First-principles data

Compound & Symmetry & Case & Method & Remark & Result \\
\hline
Eu3GaO6 & Cmc21 & at 300 K & r2SCAN & - & intragranular κ_lat along the a axis (grain size 100 nm) 3.0 W/(m K); lattice thermal conductivity along the b axis within a single 100 nm grain 2.7 W/(m K); κ_L along c in a single 100 nm grain 4.0 W/(m K) \\
Ba₃Ge₆O₉N₄ & P3, trigonal & holes & HSE06 with spin–orbit coupling & The holes are so heavy that they may hop rather than move in bands, which the calculation assumes & maximum power factor per unit relaxation time (PF/τ) at room temperature 5.8 ×10¹⁰ W/(m K² s); maximum power factor per unit relaxation time (PF/τ) at 600 K 4.6 ×10¹⁰ W/(m K² s); maximum power factor per unit relaxation time (PF/τ) at 900 K 3.7 ×10¹⁰ W/(m K² s) \\
Ba₅Zn₂(BO₃)₄F₂ & C2/c, monoclinic & holes & HSE06 with spin–orbit coupling & The holes are so heavy that they may hop rather than move in bands, which the calculation assumes & thermopower at room temperature for a doping level of 1e+18 cm⁻³ 704 uV/K; thermopower at room temperature for a doping level of 1e+19 cm⁻³ 506 uV/K; thermopower at room temperature for a doping level of 1e+20 cm⁻³ 307 uV/K; thermopower at room temperature for a doping level of 1e+21 cm⁻³ 101 uV/K \\
Zn3Ta2O8 & C2/c & holes & HSE06 with spin–orbit coupling & - & thermopower at 900 K for a doping level of 1e+18 cm⁻³ 847 uV/K; thermopower at 900 K for a doping level of 1e+19 cm⁻³ 649 uV/K; thermopower at 900 K for a doping level of 1e+20 cm⁻³ 450 uV/K; thermopower at 900 K for a doping level of 1e+21 cm⁻³ 252 uV/K \\
neodymium dihydroxychloride & P2₁/m, monoclinic & - & r2SCAN & - & enthalpy of formation -2.3 eV atom⁻¹ \\
Zn2TeSe & Cm & - & r²SCAN with spin–orbit coupling & - & S (undoped, 900 K) -517 uV/K \\
neodymium orthoniobate & C2/c, monoclinic & - & r2SCAN & - & rms vibrational amplitude of neodymium along a single axis at T = 0 K 0.031 Å; rms vibrational amplitude of niobium along a single axis at T = 0 K 0.034 Å; rms vibrational amplitude of oxygen along a single axis at T = 0 K 0.058 Å \\
NbRhSn & F-43m & - & r2SCAN & - & Nb–Rh nearest-neighbor distance 2.67 Å; Rh–Sn nearest-neighbor distance 2.67 Å \\